## C4H8CrO5 (C2/c)
HSE results
calculated band-gap energy: 4.24 eV

## VNiAl (Cmcm, no. 63)
r²SCAN results
absorptive part of the interband relative permittivity at 0.5 eV: 62
absorptive part of the interband relative permittivity at 0.75 eV: 44
absorptive part of the interband relative permittivity at 1 eV: 39
absorptive part of the interband relative permittivity at 1.25 eV: 31
absorptive part of the interband relative permittivity at 1.5 eV: 23
absorptive part of the interband relative permittivity at 2 eV: 22